We ran MS-PBEl on the (1 1 0) surface plane of Cl1 F1 Rb1 (I4/mmm) (thickness t = 8.4 Å) and found that its calculated smallest valence-to-conduction band gap at the same k-point is 3.863 eV.

We ran mTASK on Al3 B5 N5 P3 (Cm) and found that its calculated smallest valence-to-conduction band gap at the same k-point is 2.834 eV.

When As1 Ru1 Se1 (P2_1/c) is calculated with HSE06, the calculated smallest valence-to-conduction band gap at the same k-point is 1.589 eV.

We ran HSE06 on the (11-20) surface plane of Mg1 Se3 Te1 Zn3 (R3m) (thickness t = 4.1 Å) and found that its calculated smallest valence-to-conduction band gap at the same k-point is 3.450 eV.

When the (0 0 1) surface plane of N7 Sc5 Y2 (C2/m) (thickness t = 14.3 Å) is calculated with r²SCAN, the calculated smallest valence-to-conduction band gap at the same k-point is 0.869 eV.

We ran HISS on the (010) surface of MgCdSSe (Pmc21) (21.5 Å film) and found that its calculated smallest valence-to-conduction band gap at the same k-point is 3.094 eV.

We ran HSE06 on the (0 1 0) surface plane of Ag1 K2 S4 V1 (Fddd) (thickness t = 12.8 Å) and found that its calculated smallest valence-to-conduction band gap at the same k-point is 1.999 eV.

When the (0 0 1) surface plane of cadmium diarsenide (P2_1/c) (thickness t = 12.3 Å) is calculated with HSE06, the calculated smallest valence-to-conduction band gap at the same k-point is 0.638 eV.

When Fe1 Ni1 Sn2 V2 (I-42d) is calculated with HISS, the calculated smallest valence-to-conduction band gap at the same k-point is 1.143 eV.

When a two-dimensional structure of O5 Se1 U1 (P2_1/m) (layer number N = 1) is calculated with HSE06+D3(BJ), the calculated smallest valence-to-conduction band gap at the same k-point is 4.437 eV.

We ran HSE06 on the (1 0 0) surface plane of Hg2 Mg3 Se5 (I-4m2) (thickness t = 8.5 Å) and found that its calculated smallest valence-to-conduction band gap at the same k-point is 1.950 eV.

When zircon-type ScAsO4 (I41/amd) is calculated with WC, the calculated smallest valence-to-conduction band gap at the same k-point is 3.864 eV.